DFT results

With r²SCAN+rVV10, we obtain for one Cu atom on free-standing graphene with a four-atom hole (one C and its three neighbours) (where it lands) (remark: this method missed its lab check) a distance from the sheet's mid-plane of 0.00 Å.

Calculations on single sodium adatom on suspended monolayer HfSe2 (1T polytype) without defects (TS for passing through the sheet) with r²SCAN+rVV10 yield a distance from the sheet's mid-plane of 0.00 Å, a Bader charge of Na of 0.79 e, a shortest Na-Hf distance of 2.69 Å, a shortest Na-Se distance of 2.72 Å and a deformation energy of the sheet of 3.04 eV.

With rev-vdW-DF2, we obtain for an isolated He atom on free-standing pristine single-layer 1H-TaS2 (at the saddle point for passage through the sheet) a distance from the sheet's mid-plane of 1.23 Å, a Bader charge of He of -0.09 e, a shortest distance from the guest He to the sheet's S of 2.18 Å, a shortest distance from the guest He to the sheet's Ta of 2.30 Å, a widening of the opening (mean in-plane move of the nearest atoms away from the guest) of 0.11 Å and a largest displacement of an atom of the sheet of 0.29 Å.

Calculations on one Ti atom on free-standing monolayer 1H-MoS2 with Nb in place of one Mo (where it lands) with r²SCAN+rVV10 (remark: this method missed its lab check) yield a distance from the sheet's mid-plane of 3.04 Å.

Calculations on single iridium adatom on suspended monolayer PtSe2 (1T polytype) without defects (at its most stable site) with r²SCAN+rVV10 (remark: a lower state that displaces an atom of the sheet isn't counted) yield a distance from the sheet's mid-plane of 0.46 Å, a Bader charge of Ir of 0.26 e, a Hirshfeld moment of Ir of 0.10 μB, a net spin moment of 1 μB, a shortest Ir-Se distance of 2.35 Å and a shortest Ir-Pt distance of 2.55 Å.

With r²SCAN+rVV10, we obtain for Bi single atom + V_Se(top) + V_Se(bottom), same column, in free-standing 1H-WSe2 monolayer (TS for passing through the sheet) a distance from the sheet's mid-plane of 1.64 Å, a Bader charge of Bi of -0.07 e, a Hirshfeld moment of Bi of 0.07 μB, a net spin moment of 1 μB, a shortest Bi-W distance of 2.74 Å and a deformation energy of the sheet of 5.08 eV.

With r²SCAN+rVV10, we obtain for one Au atom on unsupported monolayer 1H-MoS2 with a 21.8° tilt boundary of pentagon-heptagon pairs, Mo-Mo bonded (TS for passing through the sheet) a distance from the sheet's mid-plane of 0.00 Å, a Bader charge of Au of -0.33 e, a Hirshfeld moment of Au of 0.13 μB, a net spin moment of 1 μB, a shortest Au-S distance of 2.48 Å and a shortest Au-Mo distance of 2.51 Å.

With r²SCAN+rVV10, we obtain for one Sr atom on free-standing monolayer h-BN with a six-atom hole (one ring) whose 6 rim atoms each carry one H (at its adsorption site) (remark: this method missed its lab check) a distance from the sheet's mid-plane of 2.85 Å.

Calculations on one Y atom on defect-free freestanding single-layer 1H-MoS2 (TS for passing through the sheet) with r²SCAN+rVV10 yield a distance from the sheet's mid-plane of 0.23 Å, a Bader charge of Y of 1.61 e, a Hirshfeld moment of Y of 0.17 μB, a net spin moment of 1 μB, a shortest Y-S distance of 2.44 Å and a shortest Y-Mo distance of 2.46 Å.

Calculations on Y single atom on freestanding graphene with a V_6 hole (one C6 ring removed) edged by 6 substitutional N atoms (at its adsorption site) with r²SCAN+rVV10 (remark: this method missed its lab check) yield a distance from the sheet's mid-plane of 0.00 Å.

Calculations on one Rh atom on suspended single-layer 1H-MoSe2 containing one Mo vacancy (at its adsorption site) with r²SCAN+rVV10 (remark: this method missed its lab check) yield a distance from the sheet's mid-plane of 2.50 Å.

Calculations on one Rh atom on free-standing monolayer 1H-MoTe2 with two Te vacancies, one in each face and as close as they can be (at the transition state for passing through) with r²SCAN+rVV10 yield a distance from the sheet's mid-plane of 1.42 Å, a Bader charge of Rh of -0.56 e, a Hirshfeld moment of Rh of 0.49 μB, a net spin moment of 1 μB, a shortest Rh-Mo distance of 2.47 Å and a deformation energy of the sheet of 1.54 eV.